compound & symmetry & system & functional & remark & atomic spin population (Voronoi partitioning) [electrons] \\
\hline
4H-SiC & P63mc & substitutional N on the C site neighboring an interstitial F atom (N_C–F_i), 4H polytype, charge +1, spin 1/2, on the quasi-cubic site of C, about Cs symmetry, nucleus: F with 2 Si at 1.63 to 2.00 Å, part of the defect, 1.95 Å from the atom with the most spin & r2SCAN on HSE06 geometries & this charge is never the stable one & 0.082 \\